Calculated properties

| Compound | Space group | Case | Theory | Remark | Defect formation energy [eV] |
|---|---|---|---|---|---|
| BaFeCoP2 | I-4m2 | neutral Co-on-Fe antisite, 25-atom cell, from the pure elements | HSE | doubtful: it includes the strain energy of another functional's geometry | -0.60 |